First-principles data

ordered Zr0.25Ti0.75Si (Pm) by PET-MAD-S 1.6 (machine-learned potential) => shear modulus (Hill average) 92.76 GPa, Young's modulus (Hill average) 226.5 GPa
Ge6SSe2Te3 (C2/m) by DFT (PBE) => calculated smallest direct gap 0.283 eV
ScBN2 (P3m1) by DFT (PBE) => density 3.451 g/cm³, mean distance to the nearest neighbour 1.731 Å, lattice constant a 3.023 Å, lattice constant c 10.19 Å, mean distance from the Sc site to its 4 nearest neighbours 2.018 Å
Al2Mo3TiC2 (P3m1), under uniaxial strain of +1% in the [0001] direction by DFT-LDA (remark: doubtful: the k-mesh, or the interpolation on it, may be too coarse) => density of states within about 0.2 eV of the Fermi level 0.387 states/eV per atom
Pt2NCl (P-4m2) by PET-OMAD-S (machine-learned potential) => elastic constant C44 7.14 GPa, Poisson's ratio (Hill average) 0.426
Cd3Pd (Pm-3m) by CHGNet 0.3.0 (machine-learned potential) => bulk modulus 84 GPa
CoMnRb2F6 (P4/mmm) by r2SCAN meta-GGA => largest spin moment on one atom 4.610 μB
TlBiTe2 (R-3m) by DFT (PBEsol) => lowest optical phonon at the zone centre (negative if imaginary) 49.16 cm⁻¹